Computed values

Task: estimate the r²SCAN+rVV10 result for the reaction O-Hf(C5H5)(NMe2)2* + O → O-HfO(C5H5)(NMe2)* + NMe2 (ligand's substitution by a radical; following O-H* + HfCp(NMe2)3 → O-Hf(C5H5)(NMe2)2* + HNMe2; the grafted Hf is bonded to one O of the surface) on α-cristobalite SiO2(101) with 4.9 single silanols per nm² (1.63 nm² cell).
Answer: highest occupied orbital energy E_HOMO of the unreacted slab (vacuum level at zero) -5.34 eV, slab LUMO energy relative to vacuum before the reaction step -1.08 eV, vacuum-aligned highest occupied eigenvalue of the slab in the final state without any gas-phase product -5.91 eV and vacuum-referenced LUMO level of the slab after the step and desorption of any gaseous product -4.52 eV